N on O's site in amorphous InGaZnO4 of low density (4.75 g/cm³), at an O site originally bonded to Ga at 1.82 Å, In at 2.06 Å, In at 2.11 Å
functional: DD-PBE0
remark: a learned potential made the glass; not checked against measurements, and a related check on crystals missed; a single hole may be bound too weakly; one site in one model
effective Hubbard correlation energy U of the defect: 0.79 eV

interstitial C near the interface of SiO2 on the polar faces of 4H-SiC, 2.2 Å into the amorphous SiO2 from interface 2, the C face, (000-1), of 4H-SiC against SiO2, bonded to 2 O + 1 Si at charge +2, bonded to 1 O + 2 Si at charge -2
functional: r2SCAN meta-GGA
remark: one site in one model; includes a wider rearrangement of the stack; the same calculation in HSE06 missed its lab check
effective U for charge state +1: 0.22 eV
effective U for charge state 0: 2.19 eV
effective U for charge state -1: 1.02 eV